## CrAg$_5$ (space group C2/m)
r2SCAN results
average distance from the Ag site to its 12 nearest neighbors: 2.897 Å

## Co6Ag (space group C2/m)
r2SCAN results
average distance from the Ag site to its 12 nearest neighbors: 2.639 Å

## Co$_3$Ag$_3$Cu (space group Cm)
r2SCAN results
average distance from the Ag site to its 12 nearest neighbors: 2.769 Å

## Co$_3$Ag$_7$ (space group C2/m)
PBEsol results
average distance from the Ag site to its 12 nearest neighbors: 2.785 Å